Simulation summary

Q: What does r²SCAN give for SrMgRhSn2 (P4/nmm)?
A: The spectral width of the hyperbolic regime is 0.00 eV and the average interband ε₂ between 800 and 2500 nm is 23.

Q: What does r²SCAN give for Zr2Co2Ga (C2/c)?
A: The magnitude of CQ(Co) is 22.6 MHz, the highest-frequency Co NQR line is 4.62 MHz, the electric field gradient Vzz at Ga is -5.25 ×10²¹ V/m², the ηQ(Ga) is 0.20, the magnitude of CQ(Ga) is 21.7 MHz and the highest-frequency Ga NQR line is 10.9 MHz.

Q: What does r²SCAN+rVV10 give for Sr3SnN (P-1)?
A: The avg. Bader charge (Sr) is 1.30 e, the avg. Bader charge (Sn) is -1.90 e and the avg. Bader charge (N) is -2.01 e.

Task: estimate the r²SCAN result for NaCl-type dysprosium monosulfide.
Answer: K0 106 GPa